| formula | symmetry | system | functional | remark | result |
|---|---|---|---|---|---|
| TiSi2 | Cmcm | free-standing 1.36 nm diameter [100] nanowire, 36 atoms per repeat, as Ti12Si24 | PBEsol on rescaled r2SCAN geometries | not checked against measurements | excess energy with respect to bulk at 0 K 0.531 eV atom⁻¹; (E − E_bulk)/A at 0 K (A the nominal surface area) 2.06 J/m² |
| Si2 Zr1 | Cmcm | suspended 0.83 nm diameter [100]-oriented nanowire, 12 atoms per repeat, as Zr4Si8 | r2SCAN | not checked against measurements; partly reconstructed from the ideal cut | excess energy with respect to bulk at 0 K 0.913 eV atom⁻¹; (E − E_bulk)/A at 0 K (A the nominal surface area) 1.82 J/m² |
| Al3 Ru2 | I4/mmm | free-standing (101) nanofilm (thickness 0.36 nm), 6 atomic layers, both faces Al-terminated and cut 0.58 Å above the next Al layer | r2SCAN | not checked against measurements; partly reconstructed from the ideal cut | E − E_bulk per atom (0 K, μ of excess atoms set to that of metallic Al) 0.820 eV atom⁻¹; surface energy per nominal area at 0 K (excess atoms referenced to Al metal) 1.75 J/m² |
| Hf1 N1 | Fm-3m | free-standing (110) nanofilm (thickness 1.75 nm), 11 atomic layers | r2SCAN | not checked against measurements; magnetic here, unlike the bulk, perhaps spuriously | excess energy with respect to bulk at 0 K 0.225 eV atom⁻¹; (E − E_bulk)/A at 0 K (A the nominal surface area) 2.77 J/m² |
| Al3 Ir1 | P6₃/mmc | suspended 0.45 nm diameter [0001]-oriented nanowire, 8 atoms per repeat, as Al6Ir2 | RPBE on rescaled r2SCAN geometries | not checked against measurements; partly reconstructed from the ideal cut; run without spin, though it may be magnetic | excess energy with respect to bulk at 0 K 1.327 eV atom⁻¹; (E − E_bulk)/A at 0 K (A the nominal surface area) 1.52 J/m² |
| Al1 Rh1 | Pm-3m | free-standing (110) nanofilm (thickness 5.05 nm), 24 atomic layers | PBEsol on rescaled r2SCAN geometries | not checked against measurements | excess energy with respect to bulk at 0 K 0.065 eV atom⁻¹; (E − E_bulk)/A at 0 K (A the nominal surface area) 2.01 J/m² |
| N1 Zr1 | Fm-3m | free-standing (100) nanofilm (thickness 2.29 nm), 10 atomic layers | r2SCAN | not checked against measurements | excess energy with respect to bulk at 0 K 0.102 eV atom⁻¹; (E − E_bulk)/A at 0 K (A the nominal surface area) 1.55 J/m² |
| Al1 Sc1 | Pm-3m | free-standing (110) nanofilm (thickness 0.72 nm), 3 atomic layers | RPBE on rescaled r2SCAN geometries | not checked against measurements | excess energy with respect to bulk at 0 K 0.419 eV atom⁻¹; (E − E_bulk)/A at 0 K (A the nominal surface area) 1.22 J/m² |